We ran r²SCAN+U on Sr4CoO6 (space group R-3c) and found that its fully spin-polarised energy range at the top of the valence band is 0.22 eV and its spin splitting between the conduction band edges is 0.31 eV.

When Sc6Ni5Ge (space group Immm, #71) is calculated with DFT-r2SCAN, the Im ε_inter at ħω = 3 eV is 13 and the Im ε_inter at ħω = 5 eV is 11.

We ran DFT-r2SCAN on Hf3Zr3In2 (space group Pmmm) and found that its calculated band-gap energy is 0.00 eV.

We ran r²SCAN+rVV10 on Bi3InSe6 (space group P21/m, #11) and found that its C46 is 3.2 GPa.

When Ca2PdZn3Ge4 (space group P-4m2, #115) is calculated with DFT-r2SCAN, the ρλ along the worst axis is 22.5 ×10⁻¹⁶ Ω m².

When Cs2Na2ZrTe4 (space group C222, #21) is calculated with r²SCAN+rVV10, the VBM-referenced center of mass of the occupied Te 5p partial DOS is -1.39 eV.

We ran r²SCAN+rVV10 on K3LuCl6 (space group R-3) and found that its CBM effective mass is 0.53 m_e.

We ran r²SCAN+rVV10 on KRuP (space group P4/nmm) and found that its minimum Ru–P interatomic distance is 2.31 Å and its minimum K–P interatomic distance is 3.32 Å.

When V5Cr4Al (space group P4/mmm, #123) is calculated with DFT-r2SCAN, the net spin moment is 0.00 Bohr magnetons per atom.

We ran DFT-r2SCAN on BaPdN (space group P42/mmc, #131) and found that its modulus of the nitrogen nuclear quadrupole coupling e²Qq/h is 0.331 MHz and its highest nuclear quadrupole resonance frequency of nitrogen is 0.287 MHz.

We ran r²SCAN+rVV10 on C10H16N6O4S (space group P-1) and found that its C 2p orbital occupancy per atom is 2.6, its VBM-referenced center of mass of the occupied C 2p partial DOS is -4.82 eV, its H 1s orbital occupancy per atom is 0.5, its VBM-referenced center of mass of the occupied H 1s partial DOS is -6.35 eV, its O 2p orbital occupancy per atom is 4.9 and its VBM-referenced center of mass of the occupied O 2p partial DOS is -3.55 eV.

We ran r²SCAN shifted to the HSE06 gap on ThZnPN (space group R-3m, #166) and found that its long-wavelength limit of the optical refractive index n∞ is 3.07, its electronic dielectric constant is 9.41, its optical constant n at 589 nm is 3.47, its birefringence Δn at long wavelengths is 0.061, its double refraction for 589 nm light is 0.199 and its photon energy hν at the 1 per micron onset of direct absorption is 2.11 eV.